Computed values

LDA on r2SCAN+rVV10 geometries run on a vacancy of Ba paired with a vacancy of O at the 180° domain wall on (100) in tetragonal BaTiO3, with a and b clamped to SrTiO3, charge 0, defect at (0, 0, 0) and (-0.5, -0.5, 0) of the non-polar parent's cell, one defect per 65 Å² of wall, wall moving held flat (remark: not checked against measurements; may not be converged with the cell's length) finished: total barrier to moving the same area of domain wall with no defect present = 0.350 eV
PBEsol on r2SCAN+rVV10 geometries run on sulfur substituting for nitrogen at the 180-degree domain wall on (11-20) in wurtzite AlN, armchair polarity-inversion boundary, defect charge +1, one per 107 Å² of interface, migration without kinks or bulging (remark: not checked against measurements) finished: total barrier to moving the same area of domain wall with no defect present = 1.873 eV
LDA on r2SCAN+rVV10 geometries run on polar orthorhombic Pca2₁ ZrO2 with an O vacancy at the 180° domain wall on (100), with the tetragonal pattern reversed and the polar layers in register, charge +2, defect at (0.25, 0.25, 0.25) of the non-polar parent's cell, 4-fold O site, one defect per 51 Å² of wall, wall moving with oxygen crossing the cation plane (remark: not checked against measurements) finished: total barrier to moving the same area of domain wall with no defect present = 0.103 eV
r2SCAN+rVV10 run on oxygen substituting for nitrogen at the 180-degree domain wall on (11-20) in wurtzite AlN, armchair polarity-inversion boundary, defect charge +1, one per 107 Å² of interface, migration without kinks or bulging (remark: not checked against measurements) finished: total barrier to moving the same area of domain wall with no defect present = 2.042 eV
HSE06 on r2SCAN+rVV10 geometries run on substitutional Fe_Ti at the 180° domain boundary on (100) in tetragonal BaTiO3, a and b constrained to SrTiO3 substrate values, total defect charge q = -1, defect at x, y, z = (0.5, 0.5, 0.5) in the non-polar parent phase cell, one per 65 Å² of wall area, no bowing or kinks during wall motion (remark: not checked against measurements; may not be converged with the cell's length) finished: total barrier to moving the same area of domain wall with no defect present = 0.413 eV
LDA on r2SCAN+rVV10 geometries run on Si-doped 180° (010) domain wall (Si on the Zr site) in the polar orthorhombic Pca2_1 phase of ZrO2, wall without tetragonal-mode reversal or polar-layer shift, moving with O kept inside its cation tetrahedron, one q = 0 defect per 54 Å² of wall, located at (0, 0, 0) in the non-polar parent cell (remark: not checked against measurements) finished: total barrier to moving the same area of domain wall with no defect present = 0.174 eV
r2SCAN+rVV10 run on Al in place of Ti at the 180° domain wall on (100) in tetragonal BaTiO3, with a and b clamped to SrTiO3, charge -1, defect at (0.5, 0.5, 0.5) of the non-polar parent's cell, one defect per 65 Å² of wall, wall moving held flat (remark: not checked against measurements) finished: total barrier to moving the same area of domain wall with no defect present = 0.296 eV
PBEsol on r2SCAN+rVV10 geometries run on Sc in place of Ga paired with O in place of N at the 180° domain wall on (10-10) in wurtzite GaN, the zigzag inversion boundary IDB*, charge +1, defect at (0.333, 0.667, 0) and (-0.333, 0.333, 0) of the non-polar parent's cell, one defect per 99 Å² of wall, wall moving held flat (remark: not checked against measurements) finished: total barrier to moving the same area of domain wall with no defect present = 3.305 eV
r2SCAN+rVV10 run on Al_Hf–V_O pair at the 180° (010) DW in polar o-phase Hf0.5Zr0.5O2 (Pca2_1), opposite sign of tetragonal distortion in the two domains, no polar-layer offset, local Pbca structure, cations layered along [001], defect of charge +1 at fractional coordinates (0, 0, 0) and (-0.25, -0.25, 0.25) of the paraelectric parent, 3-coordinated oxygen site, wall area 53 Å² per defect, oxygen crosses the cation plane as the wall moves (remark: not checked against measurements) finished: total barrier to moving the same area of domain wall with no defect present = 0.743 eV
PBEsol on r2SCAN+rVV10 geometries run on proton bound to O at the 180° domain wall on (11-20) in R3c LiNbO3, Y wall, q = +1, defect at rhombohedral fractional coordinates (0.875, 0.25, 0.625) of the non-polar parent, wall area per defect 82 Å² (remark: not checked against measurements) finished: total barrier to moving the same area of domain wall with no defect present = 0.172 eV
LDA on r2SCAN+rVV10 geometries run on Nb-doped 180° (010) domain wall (Nb on the Hf site) in the polar orthorhombic Pca2_1 phase of HfO2, sign-flipped tetragonal distortion, zero polar-layer shift, Pbca-like at the wall, q = +1, defect at x = 0, y = 0, z = 0 of the nonpolar parent cell, areal density 1/(53 Å²) on the wall, wall migration with oxygen passing through the plane of cations (remark: not checked against measurements) finished: total barrier to moving the same area of domain wall with no defect present = 0.840 eV
r2SCAN on r2SCAN+rVV10 geometries run on Mn in place of Ti paired with a vacancy of O at the 180° domain wall on (100) in tetragonal PbTiO3, with a and b clamped to SrTiO3, charge 0, defect at (0.5, 0.5, 0.5) and (0.5, 0.5, 0) of the non-polar parent's cell, one defect per 65 Å² of wall, wall moving held flat (remark: not checked against measurements) finished: total barrier to moving the same area of domain wall with no defect present = 0.330 eV
r2SCAN+rVV10 run on substitutional Na_Pb at the 180° domain boundary on (100) in tetragonal PbTiO3, a and b constrained to SrTiO3 substrate values, total defect charge q = -1, defect at x, y, z = (0, 0, 0) in the non-polar parent phase cell, one per 65 Å² of wall area, no bowing or kinks during wall motion (remark: not checked against measurements) finished: total barrier to moving the same area of domain wall with no defect present = 0.317 eV
LDA on r2SCAN+rVV10 geometries run on N_O defect at the (11-20) 180° domain wall in R3c LiNbO3, Y wall, q = -1, defect at rhombohedral fractional coordinates (0.625, 0.875, 0.25) of the non-polar parent, wall area per defect 82 Å² (remark: not checked against measurements) finished: total barrier to moving the same area of domain wall with no defect present = 0.141 eV
LDA on r2SCAN+rVV10 geometries run on La in place of Hf at the 180° domain wall on (100) in polar orthorhombic (Pca21) Hf0.5Zr0.5O2, with the tetragonal pattern kept and the polar layers in register, cations ordered in planes that alternate along c, charge -1, defect at (0, 0, 0) of the non-polar parent's cell, one defect per 51 Å² of wall, wall moving with oxygen staying in its cation tetrahedron (remark: not checked against measurements; depends on the cell's width) finished: total barrier to moving the same area of domain wall with no defect present = 0.293 eV
r2SCAN on r2SCAN+rVV10 geometries run on wurtzite AlN with an aluminum vacancy at a 180° domain wall on the (21-30) plane, IDB* with kinks 2.5 u.c. apart, migration step = shift of the existing kinks, q = -3, A_wall = 82 Å² per defect (remark: not checked against measurements) finished: total barrier to moving the same area of domain wall with no defect present = 1.027 eV